DFT results

* Ta3Mo (space group Fm-3m): MS0 density of electronic states g(E) within roughly 0.4 eV on either side of the Fermi level 1.042 states/eV per atom
* InTi₃ (space group No. 223), cadmium-on-indium substitution (Cd_In), 1 out of 8: MS-PBEl density of electronic states g(E) within roughly 0.4 eV on either side of the Fermi level 1.310 states/eV per atom
* 1T-NbS₂ (space group No. 164): GFN1-xTB (tight binding) density of electronic states g(E) within roughly 0.4 eV on either side of the Fermi level 0.940 states/eV per atom
* Fe₃GeZr₂ (space group No. 194): DFT-PBEsol density of electronic states g(E) within roughly 0.4 eV on either side of the Fermi level 0.675 states/eV per atom, DOS spin polarization near EF -10.73 %, maximum local spin moment 1.614 Bohr magnetons
* SSc₅Se₄ (space group No. 71), neutral scandium vacancy (V_Sc) (site 3 of 3), calculated in a cell of 30 atoms: HSE12s density of electronic states g(E) within roughly 0.4 eV on either side of the Fermi level 0.454 states/eV per atom
* La5InTe4 (space group I4/m), neutral La vacancy (next to 1 In and 5 Te), 30-atom cell: DFT-PBEsol density of electronic states g(E) within roughly 0.4 eV on either side of the Fermi level 0.557 states/eV per atom
* β-W: DFT (LDA) density of electronic states g(E) within roughly 0.4 eV on either side of the Fermi level 0.408 states/eV per atom
* Zr3In2Al (space group P4/mmm), Tl substituting for Al, 1 in 4: optB88-vdW density of electronic states g(E) within roughly 0.4 eV on either side of the Fermi level 0.692 states/eV per atom
* Sb₃Sc₁₀Te₃ (space group No. 189), iodine-on-tellurium substitution (I_Te), 1 out of 6: OFR2 density of electronic states g(E) within roughly 0.4 eV on either side of the Fermi level 0.788 states/eV per atom
* Au₇In₂Sb₂Zn (space group No. 69), nickel-on-gold substitution (Ni_Au) (6-fold site), 1 out of 14: DFT-PBEsol (remark: doubtful: it relaxed to a cell whose proportions differ from the given one's by over 8%) density of electronic states g(E) within roughly 0.4 eV on either side of the Fermi level 0.361 states/eV per atom
* MnTi₄Zr (space group No. 12): HISS density of electronic states g(E) within roughly 0.4 eV on either side of the Fermi level 0.473 states/eV per atom
* C₂Hf₃MoSi₂ (space group No. 156), neutral molybdenum-on-hafnium antisite (Mo_Hf) (site 3 of 3), calculated in a cell of 32 atoms: DFT-r2SCAN density of electronic states g(E) within roughly 0.4 eV on either side of the Fermi level 0.333 states/eV per atom
* AsBa₂GePt₆ (space group No. 166), phosphorus-on-arsenic substitution (P_As), 1 out of 4: r2SCAN+rVV10 density of electronic states g(E) within roughly 0.4 eV on either side of the Fermi level 0.364 states/eV per atom
* Au₇InSb₂Sn₂ (space group No. 69), gallium-on-gold substitution (Ga_Au) (6-fold site), 1 out of 14: DFT-r2SCAN density of electronic states g(E) within roughly 0.4 eV on either side of the Fermi level 0.398 states/eV per atom
* In₆YZn (space group No. 123): HSEsol density of electronic states g(E) within roughly 0.4 eV on either side of the Fermi level 0.420 states/eV per atom
* C₂MgSSc₄ (space group No. 187), neutral sulfur-on-carbon antisite (S_C), calculated in a cell of 32 atoms: DFT-HSE06 density of electronic states g(E) within roughly 0.4 eV on either side of the Fermi level 0.390 states/eV per atom
* Hf4S4Se3Te (space group P3m1): HSE06+D3(BJ) density of electronic states g(E) within roughly 0.4 eV on either side of the Fermi level 0.151 states/eV per atom
* Ge₃Ni₆Sc₄Sn (space group No. 6): DFT-PBEsol density of electronic states g(E) within roughly 0.4 eV on either side of the Fermi level 0.644 states/eV per atom, alloy formation enthalpy from the R3m parent compounds Sc₂Ni₃Sn₂ and Sc₂Ni₃Ge₂ 9.093 meV/atom
* perovskite LaO₃Ti (space group No. 62): DFT-r2SCAN density of electronic states g(E) within roughly 0.4 eV on either side of the Fermi level 0.480 states/eV per atom
* In2Te (space group P-3m1), Bi substituting for Te, 1 in 9: DFT-PBEsol (remark: doubtful) density of electronic states g(E) within roughly 0.4 eV on either side of the Fermi level 0.297 states/eV per atom
* Ge₇Sn₅ (space group No. 8), thallium-on-tin substitution (Tl_Sn) (site 2 of 5), 1 out of 10: DFT-PBEsol density of electronic states g(E) within roughly 0.4 eV on either side of the Fermi level 0.160 states/eV per atom
* Ag₉SrZn₃ (space group No. 12): vdW-DF3-opt2 density of electronic states g(E) within roughly 0.4 eV on either side of the Fermi level 0.339 states/eV per atom
* V3Al2C (space group P4132), N substituting for C, 1 in 4: DFT-PBEsol density of electronic states g(E) within roughly 0.4 eV on either side of the Fermi level 0.545 states/eV per atom
* GeHf₂Sb (space group No. 160), neutral interstitial nitrogen (Nᵢ), calculated in a cell of 28 atoms: DFT-r2SCAN density of electronic states g(E) within roughly 0.4 eV on either side of the Fermi level 0.418 states/eV per atom
* AuCu6Sn5 (space group P-6m2): r2SCAN+rVV10 density of electronic states g(E) within roughly 0.4 eV on either side of the Fermi level 0.349 states/eV per atom
* MoSe₅Te₃VW₂ (space group No. 6): rev-vdW-DF2 density of electronic states g(E) within roughly 0.4 eV on either side of the Fermi level 0.462 states/eV per atom, alloy formation enthalpy from the Pm parent compounds Mo₃VSe₅Te₃ and W₃VSe₅Te₃ -2.439 meV/atom
* Ir₃RuSc₄ (space group No. 139): DFT-PBEsol density of electronic states g(E) within roughly 0.4 eV on either side of the Fermi level 0.297 states/eV per atom
* Hf₄S₅Se₂Te (space group No. 8): HSE06+D3(BJ) (remark: doubtful: the average over energy may be far from the value at the Fermi level itself, and can even change the other way) density of electronic states g(E) within roughly 0.4 eV on either side of the Fermi level 0.067 states/eV per atom
* Au₄Ti (space group No. 12), arsenic-on-gold substitution (As_Au), 1 out of 24: vdW-DF-cx density of electronic states g(E) within roughly 0.4 eV on either side of the Fermi level 0.596 states/eV per atom
* rock-salt TiC (space group Fm-3m), Re substituting for Ti, 1 in 16: DFT (LDA) density of electronic states g(E) within roughly 0.4 eV on either side of the Fermi level 0.274 states/eV per atom
* Mo₃S₂Se₆Ti (space group No. 156): DFT-HSE06 density of electronic states g(E) within roughly 0.4 eV on either side of the Fermi level 0.065 states/eV per atom
* YTaN2 (space group R-3m), S substituting for N, 1 in 14: DFT-PBEsol density of electronic states g(E) within roughly 0.4 eV on either side of the Fermi level 0.341 states/eV per atom